PET-OMAD-S (machine-learned potential) run on CsCl-type YRh finished: longitudinal sound speed in the polycrystalline material = 4.297 km s⁻¹, transverse acoustic velocity v_T in polycrystalline form = 1.953 km s⁻¹, Debye temperature from elastic constants = 244.3 K